Formula	Symmetry	System	Theory	Remark	Result	experiment
Al2TaTi	C2/m	neutral antisite Ta on the Al sublattice (next to 4 Al, 4 Ta and 4 Ti), 36-site supercell, all Δμ = 0 relative to the elemental phases	LDA	-	E_form 0.85 eV	-
rhombohedral perovskite AlLaO3	-	-	MACE-MPA-0 (machine-learned potential)	-	heat of formation -3.47 eV/atom	formation enthalpy = -1801.6 kJ/mol (perovskite, 298 K)
ordered Sn0.5Si0.5O2	Cmmm	neutral vacant O site (4-fold site), 24-site supercell, all Δμ = 0 relative to the elemental phases	LDA	doubtful: it includes the strain energy of another functional's geometry	E_form 4.22 eV	-
AlSi2TaO8	I-4m2	-	GGA-PBE	doubtful: it includes the strain energy of another functional's geometry	heat of formation -2.68 eV/atom	-